Calculated properties

Formula, System, Method, Remark, Forward reaction barrier [eV], "Back-reaction barrier, E_b,rev [eV]", Reaction energy ΔE_r (E_FS − E_IS) [eV]
near-interface Ge dangling bond with three O back-bonds at GeO2/Ge(001), "3.7 Å into the amorphous GeO2 from interface 2, total charge 0, reaction: Ge• + HF → Ge-F + H", RPBE, one path at one site in one model; not checked against measurements, 1.91, 0.47, 1.44